DFT results

ordered SnS₁.₂Se₀.₈, isolated sheet by DFT (r2SCAN) => electron affinity (EA) 5.19 eV